DFT results

| formula | space group | method | distance to the convex hull [meV/atom] | energy of cohesion [eV atom⁻¹] | crystallographic density Dx [g/cm3] |
|---|---|---|---|---|---|
| monoclinic AlBa₂LiS₄ | P2₁/m, monoclinic | r2SCAN+rVV10 | 0.0 | 4.77 | 3.69 |
| Mg(NH3)2Br2 | Pnma | r2SCAN+rVV10 | 0.0 | 3.42 | 2.64 |